DFT results

r2SCAN meta-GGA run on IrSn2Zr6 (space group #189), Pb_Sn, site fraction 1/6 finished: DOS near EF (about ±0.4 eV) = 0.933 states/eV per atom
r2SCAN+SOC run on C5HfWZr3 (space group #160) (remark: doubtful: the cells may differ in a second way, such as a distortion that only some of them made, so their differences needn't come from the stated change) finished: DOS near EF (about ±0.4 eV) = 0.212 states/eV per atom
DFT-LDA run on neptunium dodecaboride (NpB12) (space group #225) finished: DOS near EF (about ±0.4 eV) = 0.562 states/eV per atom, maximum local spin moment = 0.000 Bohr magnetons
DFT (PBEsol) run on Ge6Mo2Ti (space group #21), As_Ge (next to 5 Ge, 2 Mo and 3 Ti), site fraction 1/24 finished: DOS near EF (about ±0.4 eV) = 0.412 states/eV per atom